According to SCAN, BaSb2 in P21/m (+3% biaxial strain in the (001) plane) has a density of states within about 0.2 eV of the Fermi level of 0.150 states/eV per atom.
At the DFT-PBE level, N2 Nb1 Ti1 in #123 shows a density of states within about 0.2 eV of the Fermi level of 0.452 states/eV per atom and a mean Fermi velocity of 8.082 10⁵ m/s.